Calculations on the Pd(Ca)× defect in Pd₂Ca₂Si in #43 (relative to the pure elements, supercell of 30 atoms) with r2SCAN+SOC (remark: doubtful: it includes the strain energy of another functional's geometry) yield a formation energy of 1.18 eV. With PET-OMat-S (machine-learned potential), we obtain for the Co(Cr)× defect in Co₅CrAs in #123 (relative to the pure elements, supercell of 28 atoms) a formation energy of 0.65 eV.